Computed values

Formula	Symmetry	Theory	Result
FeBi$_2$	I4/mcm	r²SCAN + SOC	orbital moment per Bi atom (M ∥ c) 0.035 μB; orbital moment μ$_L$ of Bi with magnetisation parallel to [1 $\bar{1}$ 0] 0.048 μB
Hf$_3$Co$_2$Ru	P4/mmm	r²SCAN + SOC	orbital moment per Ru atom (M ∥ c) 0.006 μB